Simulation summary

Within DFT-r2SCAN, the tetragonal Nb6Ni16Ge3As4(100) surface [I4/mmm, no. 139] (spin-unpolarized) is found to have a surface formation energy of 1.92 J/m². the orthorhombic Zr2ON2(010) surface [Pnma, no. 62] was studied in DFT-PBEsol, where its surface formation energy equals 1.24 J/m². Within DFT-r2SCAN, the orthorhombic TaSiAs(100) surface [Pnma, no. 62] is found to have a surface formation energy of 1.77 J/m². the orthorhombic Ta3Co2PtAu(010) surface [Cmmm, no. 65] was studied in DFT-r2SCAN, where its surface formation energy equals 1.70 J/m². Within r2SCAN+rVV10, the (001) surface of As2SeS2 [C2/m] is found to have a surface formation energy of 0.25 J/m². Within DFT-r2SCAN, the rhombohedral La6Cu7Sb8(10-10) surface [R3, no. 146] is found to have a surface formation energy of 0.91 J/m². Within DFT-r2SCAN, the cubic LiScAg2(211) surface [Fm-3m, no. 225] is found to have a surface formation energy of 1.10 J/m². the monoclinic Cs5Rb10Cu15SbO4(AsO4)9(13-1) surface [Cm, no. 8] was studied in DFT-r2SCAN (remark: perhaps lowered by a distortion), where its surface formation energy equals 0.48 J/m². the tetragonal PrSi2(110) surface [I41/amd, no. 141] was studied in DFT-r2SCAN, where its surface formation energy equals 0.75 J/m². Within DFT-r2SCAN, the NiAs-type CuSn(11-22) surface is found to have a surface formation energy of 0.78 J/m². Within r2SCAN+rVV10, the monoclinic Rb5SnO3(010) surface [C2/m, no. 12] is found to have a surface formation energy of 0.19 J/m². Within r2SCAN+rVV10, the orthorhombic ordered InSe0.5S0.5(011) surface [Pmn21, no. 31] (remark: perhaps lowered by a distortion) is found to have a surface formation energy of 0.60 J/m². Within DFT-r2SCAN, the rhombohedral Cu3Be8Al(10-11) surface [R3m, no. 160] is found to have a surface formation energy of 2.06 J/m². Within DFT-r2SCAN, the hexagonal SmPd2Pb(10-16) surface [P63/mmc, no. 194] is found to have a surface formation energy of 1.14 J/m². the monoclinic CuIrTe4(100) surface [P21/c, no. 14] was studied in r2SCAN+rVV10, where its surface formation energy equals 0.56 J/m². The (130) surface of Ba3Bi2O [Cmcm] was studied in r2SCAN+rVV10, where its surface formation energy equals 0.50 J/m².